Formula & Symmetry & Theory & Remark & Energy of formation [eV/atom] \\
\hline
PbCd2SSe2 & P3m1, No. 156 & rSCAN & doubtful: it includes the strain energy of another functional's geometry & -0.66 \\
IrNiSi2 & Pmm2, No. 25 & DFT-r2SCAN & - & -0.50 \\
ZrTi4VN6 & P3m1, No. 156 & optB88-vdW & doubtful: it includes the strain energy of another functional's geometry & -1.79 \\
As2OSeS & P1, No. 1 & MS1 & - & -0.47 \\
Cs2RbKCl3F & Pm, No. 6 & DFT-r2SCAN & - & -2.35 \\
CuAg2C3N3SeS2 & Cm, No. 8 & r2SCAN+D4 & doubtful: it includes the strain energy of another functional's geometry & 0.21 \\
LiScSe2 & P-3m1, No. 164 & RPA@r2SCAN & - & -1.81 \\
Mg3Rh2Cu & P4/mmm & DFT (LDA) & - & -0.35 \\
YHf2N3 & P-3m1, No. 164 & DFT-HSE06 & - & -1.82 \\
CsLiSeO4 & F-43m & SevenNet-l3i5 (machine-learned potential) & - & -1.42 \\
RbAlBr6 & P1, No. 1 & revTPSS & doubtful: it includes the strain energy of another functional's geometry & -1.17 \\
LaReSi2 & Cmcm & DFT-PBEsol & - & -0.57 \\